BiAsO4 (I41/a) / r2SCAN meta-GGA / bulk modulus 143 GPa
VMn (Pm-3m) / r2SCAN meta-GGA / bulk modulus 91 GPa
Ta3NbSe2 (P4mm) / r²SCAN+D4 / bulk modulus 78 GPa
V6PdGa (Pm-3) / r2SCAN meta-GGA / bulk modulus 157 GPa
HfZr (P4/mmm) / r²SCAN+rVV10 / bulk modulus 98 GPa
W3Mn20C6 (R-3m) / r2SCAN meta-GGA / bulk modulus 144 GPa
RbNa3Li12Ge4O16 (I4/m) / r2SCAN meta-GGA / bulk modulus 72 GPa
NiRhAs6 (C2/m) / r²SCAN+rVV10 / bulk modulus 118 GPa
HfCuGe (Pnma) / r2SCAN meta-GGA / bulk modulus 153 GPa
Y4Ni3Zn (Pmm2) / r2SCAN meta-GGA / bulk modulus 75 GPa
UPt2Si (Cmcm) / r2SCAN meta-GGA / bulk modulus 174 GPa
YGa (R-3m) / r²SCAN+rVV10 / bulk modulus 51 GPa